Simulation summary

Q: What does GGA-PBEsol give for Y3TiGa12 in P4/mmm, #123?
A: The density of states within about 0.4 eV of the Fermi level is 0.406 states/eV per atom.

Task: estimate the r²SCAN result for the (010) facet of Au2SnBi2 in P21/m, #11 (d_slab = 8.6 Å).
Answer: surface energy 0.38 J/m²

Q: What does GGA-PBEsol give for Au_Sb in Sb2Se2Te in R-3m, #166 (1 of 26 replaced) (remark: doubtful: it includes the strain energy of another functional's geometry)?
A: The substitution energy is 1.03 eV.

Q: What does GGA-PBEsol give for Mn2CoRh5Al8 in I4/mmm, #139?
A: The calculated band gap is 0.00 eV.

Task: estimate the EV93 result for neutral v_Se in a sheet of In2SeS (cell size N_atoms = 32) (remark: doubtful).
Answer: electron affinity 3.98 eV

Task: estimate the optB88-vdW result for neutral N_i in La2PtGa in P21/m, #11 (32-atom supercell, referenced to the pure elements) (remark: doubtful: it includes the strain energy of another functional's geometry).
Answer: defect formation energy -1.61 eV

Q: What does TM give for Mg5NiO6 in C2/m?
A: The calculated widest gap near the Fermi level is 2.206 eV and the calculated gap between filled and empty levels is 2.206 eV.

Q: What does GGA-PBEsol give for TiMoAg3Al3 in Pmmm, #47?
A: The density of states within about 0.4 eV of the Fermi level is 0.724 states/eV per atom.

Q: What does optB88-vdW give for FeCoAs in P31m, #157?
A: The density of states within about 0.4 eV of the Fermi level is 0.943 states/eV per atom, the spin polarisation near the Fermi level is -57.33 % and the largest spin moment on one atom is 2.067 μB.

Q: What does r²SCAN+D3(BJ) give for a two-dimensional (2D) nanosheet of AgBrCl in P21/m, #11 (thickness 1 layer)?
A: The density of states within about 0.2 eV of the Fermi level is 1.018 states/eV per atom.

Task: estimate the GGA-PBEsol result for the (010) surface of Li3AlGa2O6 in Cm (9.2 Å film).
Answer: surface energy 0.80 J/m²

Task: estimate the r²SCAN result for the (110) facet of WFe2Al in P4/mmm, #123 (d_slab = 8.1 Å).
Answer: work function 4.83 eV